CF4 adsorbed on TiN(111), with a full layer of O in the places of the next N, coverage 1.08 per nm², intact
functional: r²SCAN+rVV10
remark: an idealized termination
net charge of the adsorbed species by Bader partitioning: -0.01 e
Δφ upon adsorption: -0.02 eV

free pair of neutral gallium and strontium atoms, lowest-lying electronic state obtained
functional: scalar-relativistic r²SCAN
ΔE from the lowest to the next-lowest electronic configuration found at R = 1.3 Å: 0.65 eV
ΔE from the lowest to the next-lowest electronic configuration found at R = 1.4 Å: 0.54 eV
ΔE from the lowest to the next-lowest electronic configuration found at R = 1.5 Å: 0.41 eV
ΔE from the lowest to the next-lowest electronic configuration found at R = 1.6 Å: 0.26 eV
ΔE from the lowest to the next-lowest electronic configuration found at R = 1.8 Å: 0.09 eV
ΔE from the lowest to the next-lowest electronic configuration found at R = 2 Å: 0.48 eV